Calculated properties

Calculations on ScCuMnGe<sub>2</sub> (I-4m2) with PBEsol+SOC yield a magnetization M of 0.57 μB/atom.
With r²SCAN+D3(BJ)-ATM, we obtain for HgZnSe2 (R3m) an average volume per atom of 25.7 Å³/atom.